HSE03 run on orthorhombic ordered Cd0.25Hg0.75Se0.25Te0.75 [Amm2] finished: calculated bandgap energy = 0.0 eV
N12 run on CdSiP2 chalcopyrite finished: V/N = 21 A^3/atom
PET-MAD-S 1.6 (machine-learned potential) run on Ge3P4 [P63/m] finished: V/N = 24 A^3/atom
HISS run on L12-ordered Pt3Ni (remark: doubtful) finished: net magnetic moment μ = 0.7 μ_B/atom
r²SCAN run on orthorhombic BaSrZnSb2 [Cmc21] (remark: without LO-TO splitting) finished: ω_max(Γ) = 159 1/cm
r²SCAN run on SrMgZn2Ge2 [P-3m1] finished: cell parameter a = 4.269 Å, unit cell dimension c = 7.906 Å, calculated density = 5.163 g/cm³, average nearest-neighbour interatomic distance = 2.681 Å
GGA-PBEsol run on Mg2GeSe4 [Fd-3m], at 1.5 GPa finished: calculated bandgap energy = 0.0 eV; vs experiment: Mg2GeSe4 (orthorhombic, Pnma) at ambient pressure: band gap 2.02 eV (single crystal)
HSE run on cubic Ba2AlBiO6 [Fm-3m] finished: calculated lowest direct band-gap energy E_dir = 1.383 eV
GGA-PBEsol run on trigonal Li3Lu2ScS6 [P-31m] finished: elastic tensor component C13 = 11.76 GPa, elastic tensor component C33 = 101.4 GPa, elastic tensor component C44 = 21.87 GPa, Poisson's ratio (Hill) = 0.229, polycrystalline longitudinal elastic wave velocity vl = 4.660 km/s, transverse acoustic velocity vT in polycrystalline form = 2.764 km/s
MACE-MPA-0 (machine-learned potential) run on Ni4GaAlSn2 [Pmmm] finished: V/N = 14 A^3/atom
PBEsol+SOC run on tetragonal CuAuMnGeSe4 [I-4] finished: near-Fermi-level density of states (DOS, window half-width ≈ 0.4 eV) = 0.201 states/eV per atom, maximum local spin moment = 4.169 Bohr magnetons, maximum magnitude of the site-projected orbital moment = 0.012 Bohr magnetons
r²SCAN run on tetragonal ZnIn2SnN4 [I-4] finished: calculated density = 6.718 g/cm³, average nearest-neighbour interatomic distance = 2.086 Å, cell parameter a = 4.886 Å, unit cell dimension c = 9.728 Å, In-site bond length averaged over the 4 nearest neighbours = 2.161 Å
GGA-PBEsol run on rhombohedral Si5C3 [R3m], -1% [0001] uniaxial strain finished: near-Fermi-level density of states (DOS, window half-width ≈ 0.2 eV) = 0.189 states/eV per atom, E(ε) − E(0) = 1.365 meV per atom, σ_uniaxial (tensile > 0) = -2.810 GPa
HSE run on FrCsAt2 [P4/mmm], -0.8% biaxial strain in the (001) plane finished: calculated bandgap energy = 3.6 eV
r²SCAN+SOC run on LuCoC2 [Amm2] finished: V/N = 11 A^3/atom
HSE run on orthorhombic Na2S3 [Fdd2] finished: calculated bandgap energy = 3.0 eV
PET-OMAD-S (machine-learned potential) run on tetragonal LaRu2Cu2C [P4/mmm] finished: bulk modulus K = 165 GPa
GGA-PBEsol run on ZrTiIr6 [P4/mmm] finished: softest optical mode frequency at q = 0 (negative if unstable) = 121.9 1/cm, ρab (phonon-limited, 300 K) = 13.93 μΩ-cm, phonon contribution to the c-axis resistivity at 300 K = 12.47 μΩ-cm, electron-phonon coupling parameter = 0.430, 300 K electron mean free path = 7.871 nm
PET-MAD-S 1.6 (machine-learned potential) run on SrPt4Ag [F-43m] (remark: without LO-TO splitting) finished: ω_max(Γ) = 225 1/cm
Stillinger-Weber (force field) run on HgZn3SeTe3 [Pmm2], +3.38% shear strain between [100] and [010] finished: E(ε) − E(0) = 1.676 meV per atom, shearing stress (τ) = 0.567 GPa
GGA-PBEsol run on tetragonal Pb2ClF5 [I4mm] finished: formation energy = -1.9 eV/atom
vdW-DF2 run on monoclinic Li3Au3H4F2 [Cm] finished: V/N = 13 A^3/atom
SevenNet-l3i5 (machine-learned potential) run on hexagonal SrAu2Al3 [P6/mmm] finished: elastic tensor component C44 = 20.82 GPa, Poisson's ratio (Hill) = 0.377, polycrystalline longitudinal elastic wave velocity vl = 3.577 km/s, transverse acoustic velocity vT in polycrystalline form = 1.588 km/s, Debye characteristic temperature from elastic data = 194.2 K
HSE run on tetragonal ordered Rb0.5Li0.5GaS2 [I-4], (100)-plane biaxial strain: +3% (remark: without LO-TO splitting) finished: ω_max(Γ) = 367 1/cm